r2SCAN meta-GGA gives L21 InAg2Sm an E_f of -0.42 eV/atom. r2SCAN meta-GGA gives tetragonal ZnCuYLi (space group No. 129) an E_f of -0.11 eV/atom. r2SCAN meta-GGA predicts that triclinic Cr2O4(OH)·H2O (space group No. 1) has an E_f of -1.59 eV/atom. r2SCAN+rVV10 predicts that K2LiAuO2 (space group P4/mmm) has an E_f of -1.24 eV/atom. r2SCAN+rVV10 gives rhombohedral Rb3Sb7 (space group No. 146) an E_f of -0.25 eV/atom. r2SCAN meta-GGA predicts that AuMo3SeI5 (space group P-1) (no spin) has an E_f of -0.43 eV/atom. r2SCAN meta-GGA gives tetragonal Zn3AgLa (space group No. 107) an E_f of -0.29 eV/atom. r2SCAN meta-GGA gives orthorhombic V2CdCuO6 (space group No. 71) an E_f of -1.98 eV/atom. r2SCAN+rVV10 predicts that monoclinic Be2NaF5 (space group No. 8) has an E_f of -3.35 eV/atom. r2SCAN meta-GGA predicts that rhombohedral VCr2LiO6 (space group No. 146) has an E_f of -2.44 eV/atom. DFT (PBE) gives orthorhombic Pd4Sc5Si6 (space group No. 71) an E_f of -0.96 eV/atom. DFT (PBE) gives B2 PtTi an E_f of -0.78 eV/atom. DFT (PBE) gives orthorhombic MoTa2B2 (space group No. 65) (NSP calculation) an E_f of -0.58 eV/atom. r2SCAN+U gives LiFeSi2O6 (space group P21) an E_f of -2.55 eV/atom. r2SCAN meta-GGA gives hexagonal SrLiH3 (space group No. 194) an E_f of -0.60 eV/atom. r2SCAN+D4 predicts that trigonal Ti5Cl4 (space group No. 156) has an E_f of -1.25 eV/atom. HSE06 hybrid DFT predicts that orthorhombic CoRbO2 (space group No. 33) has an E_f of -1.40 eV/atom. DFT (PBE) gives Cu3FeS4 (space group I-42m) an E_f of -0.30 eV/atom. r2SCAN meta-GGA predicts that Nb3Co2Ga (space group Fd-3m) has an E_f of -0.15 eV/atom. r2SCAN meta-GGA gives Ba2CuPdO4 (space group P21/m) an E_f of -1.81 eV/atom. HSE06+D3 predicts that ZrTiSe4 (space group P2/m) has an E_f of -1.39 eV/atom. r2SCAN meta-GGA predicts that Ca2MgWO6 (space group I4/m) has an E_f of -2.98 eV/atom. r2SCAN meta-GGA predicts that orthorhombic CuPdFe (space group No. 44) has an E_f of -0.06 eV/atom. r2SCAN+U+rVV10 predicts that monoclinic Mn2O3 (space group No. 15) has an E_f of -1.98 eV/atom. In the lab, Mn2O3 (phase not stated) shows a formation enthalpy of -971 kJ/mol (298 K). DFT (PBE) gives Nd3Pt4Al4 (space group Immm) an E_f of -1.07 eV/atom. r2SCAN meta-GGA predicts that hexagonal AlIr3LaCa (space group No. 187) has an E_f of -0.75 eV/atom. r2SCAN meta-GGA gives LuMnO3 (space group Pnma) an E_f of -2.99 eV/atom. DFT (PBE) predicts that tetragonal FeCuLiF6 (space group No. 102) has an E_f of -2.11 eV/atom. r2SCAN meta-GGA predicts that trigonal Ir3Mg2Y (space group No. 164) has an E_f of -0.47 eV/atom. r2SCAN meta-GGA gives Na5InO4 (space group P-42m) an E_f of -1.43 eV/atom. HSE06 hybrid DFT predicts that Mn2TiRuO6 (space group R3) has an E_f of -2.06 eV/atom. r2SCAN+U gives monoclinic NiSbF8 (space group No. 12) an E_f of -2.14 eV/atom.